DFT results

Calculations on a surface Zn atom (bonded to 3 O, and to C of the adsorbate; 1.7 Å below the adsorbate-free surface's top heavy atom) beside reacted AlMe3 (split into C2H6Al (on O and Zn) and CH3 (on In)) on bare a-InGaZnO4 (coverage 0.86 × 10¹⁴ cm⁻²) with PBEsol ΔSCF on r²SCAN+rVV10 geometries (remark: its lab check passed, but had no case like this; one small patch, and a learned potential made the glass; other products may be lower) yield a core-level Zn 2p3/2 binding-energy shift (relative to the substrate's own line) of 0.82 eV.